DFT results

Within r2SCAN ΔSCF on r2SCAN+rVV10 geometries, an N atom (in C7H12NZr; bonded to 2 C and Zr, and to Zr of the surface) of the adsorbed product of the step O-Zr(C5H5)(NMe2)2* → O-ZrH(C5H5)(NMe2)* + MeN=CH2 (earlier: ZrCp(NMe2)3 binds at O-H and loses NMe2 as HNMe2) on hydroxyl-covered monoclinic ZrO2(-111) with a bridging OH density of 4.5 × 10¹⁴ cm⁻² (surface concentration Γ = 0.75 nm⁻²) (remark: not checked against measurements; the product may have lower forms) is found to have a N 1s BE shift relative to the average over 3 N atoms with 2 C and one Zr neighbor in free ZrCp(NMe2)3 molecules of -0.22 eV, an initial-state part of the N 1s shift (relative to N bonded to 2 C and Zr in gaseous ZrCp(NMe2)3, a mean over 3 such atoms) of 0.79 eV and a final-state (screening) part of the N 1s shift (relative to N bonded to 2 C and Zr in gaseous ZrCp(NMe2)3, a mean over 3 such atoms) of -1.01 eV.

An N atom (bonded to 2 C and Zr) of intact adsorbed ZrCp(NMe2)3 on bare NiSi(010), in the setting Pnma, whose b is the shortest axis (coverage 0.44 per nm²) was studied in PBEsol ΔSCF on r2SCAN+rVV10 geometries (remark: not checked against measurements; the thin slab distorts; the surface is metastable, as it has a lower form; partly dissociated, with a bond stretched by over 18%), where its core-level N 1s binding-energy shift (relative to N bonded to 2 C and Zr in gaseous ZrCp(NMe2)3, a mean over 3 such atoms, after adding the adsorbate-free surface's work function) equals -0.06 eV.

Within PBEsol ΔSCF on r2SCAN geometries, Sc on Ga's site next to Si on Ga's site in wurtzite GaN (space group P63mc) (charge +1, atom: N with 1 Si at 1.75 Å, 2 Ga at 1.99 to 2.00 Å and 1 Sc at 2.12 Å, 1.8 Å from the defect) (remark: such values missed their lab check) is found to have a N 1s core-level shift relative to the perfect crystal of 0.44 eV.

An N atom (bonded to 2 C and Hf, and to Ti of the surface; N-C 1.46 to 1.47 Å, N-Hf 2.29 Å, N-surface Ti 2.28 Å; one of 2 alike) of intact adsorbed HfCp(NMe2)3 on pristine TiN (100) facet (surface concentration Γ = 0.86 nm⁻²) was studied in RPBE ΔSCF on r2SCAN+rVV10 geometries (remark: not checked against measurements; the hole is probably overscreened in this small cell), where its core-level N 1s binding-energy shift (relative to N bonded to 2 C and Hf in gaseous HfCp(NMe2)3, a mean over 3 such atoms, after adding the adsorbate-free surface's work function) equals -1.10 eV.

Within r2SCAN ΔSCF on r2SCAN+rVV10 geometries, an N atom (in C8H17FeN2; bonded to 2 C and Fe; accepting an H bond from O; one of 2 alike) of the adsorbed product of the step O-H* + Fe(iPr-amd)2 → O-Fe(iPr-amd)* + HiPr-amd (iPr-amd = N,N'-diisopropylacetamidinato) on silanol-terminated SiO2 (α-cristobalite, (101) face) with 4.9 single ≡Si–OH sites per nm² (surface concentration Γ = 0.61 nm⁻²) (remark: not checked against measurements; the product may have lower forms; less sure, as electrons probably drifted into a level that the hole pulls down) is found to have a N 1s BE shift from N with 3 bonded H neighbors in NH3 vapor of -2.38 eV and a final-state component ΔE_final of the N 1s shift from N bonded to 3 H in NH3 gas of -2.96 eV.

Within PBEsol ΔSCF on r2SCAN+rVV10 geometries, an N atom (bonded to 2 C and Ta; N-C 1.45 to 1.46 Å, N-Ta 1.94 Å; one of 2 alike) of intact adsorbed Ta(NMe2)5 on fluorinated m-HfO2(-111) at a coverage of 18.3 F atoms nm⁻² (surface concentration Γ = 0.76 nm⁻²) (remark: not checked against measurements; the surface is metastable, as it has a lower form; a bond of the surface opens) is found to have a shift of the N 1s binding energy relative to N bonded to 2 C and Ta in gaseous Ta(NMe2)5, mean over 5 alike atoms of 3.49 eV.

Within HSE06 ΔSCF, an N atom (bonded to 1 Al at 1.90 Å and 3 Ga at 1.95 to 2.00 Å; 3.1 Å from the defect's centre; 6.1 Å into the Al0.25Ga0.75N from the interface at the Ga face (0001) of GaN) at an N vacancy (charge 0; spin moment 1 μB; 6.1 Å into the Al0.25Ga0.75N from the interface at the Ga face (0001) of GaN) in a stack of pseudomorphic Al0.25Ga0.75N on GaN(0001) (remark: atoms' shifts narrowly missed their lab check; one small model of the interface; the alloy is an ordered stand-in; the mean of any spin-split line) is found to have a defect-induced shift in the N 1s binding energy of the same atom of 0.00 eV.

A pair made of a substitutional beryllium impurity at the gallium site and a substitutional nitrogen impurity at the arsenic site in ZB gallium monoarsenide (charge -1, atom: N with 1 Be at 1.77 Å and 3 Ga at 2.06 to 2.07 Å, part of the defect) was studied in r2SCAN ΔSCF (remark: such values missed their lab check; one k-point can split like atoms by about 0.3 eV), where its N 1s BE shift referenced to the nitrogen-on-arsenic defect with charge 0 equals -0.37 eV, its initial-state N 1s binding-energy shift with respect to the N_As defect with charge 0 equals -0.53 eV and its final-state component of the N 1s CLS (vs. N_As with q = 0) equals 0.16 eV.

An N atom (bonded to 1 Al at 1.86 Å and 3 Ta at 2.11 to 2.34 Å; bonded to the added Al; in the electrode's outer plane) at Al on Ta's site (0.3 Å outside the electrode's outer plane) in a stack of TaN(001)/m-HfO2(001)/TaN(001) stack was studied in r2SCAN ΔSCF (remark: atoms' shifts narrowly missed their lab check; one small model of the interface; the stack has a lower, rebuilt form; includes a wider rearrangement of the stack), where its defect-induced shift in the N 1s binding energy of the same atom equals -0.72 eV.

An N atom (bonded to 2 C and Zr) of intact adsorbed Zr(NMe2)4 on pristine C54 TiSi2(001) (surface concentration Γ = 0.64 nm⁻²) was studied in RPBE ΔSCF on r2SCAN+rVV10 geometries (remark: not checked against measurements; the thin slab distorts; the surface is metastable, as it has a lower form; a bond of the surface opens; the hole is probably overscreened in this small cell; a charge-transfer final state, so the main line may lie higher), where its N 1s binding energy plus the adsorbate-free surface's work function, minus the 1s binding energy of N bonded to 2 C and Zr in gas-phase Zr(NMe2)4 equals -0.93 eV.

A pair made of a substitutional boron impurity at the aluminum site and a substitutional lithium impurity at the aluminum site in wurtzite aluminium nitride (space group P63mc) (charge -2, atom: N with 1 B at 1.54 Å, 2 Al at 1.86 to 1.87 Å and 1 Li at 2.12 Å, 1.5 Å from the defect) was studied in PBEsol ΔSCF on r2SCAN geometries (remark: such values missed their lab check), where its N 1s core-level shift relative to the perfect crystal equals -1.59 eV.

Within HSE06 ΔSCF on r2SCAN+rVV10 geometries, an N atom (in a molecule with no bond to the surface; bonded to C and Ta) of intact adsorbed Ta(NtBu)(NEt2)3 on NH2- and NH-covered beta-phase Si3N4(0001) (6.0 and 6.0 per nm², respectively) (surface concentration Γ = 0.67 nm⁻²) (remark: not checked against measurements) is found to have a core-level N 1s binding-energy shift (relative to N bonded to C and Ta in gaseous Ta(NtBu)(NEt2)3) of -0.69 eV.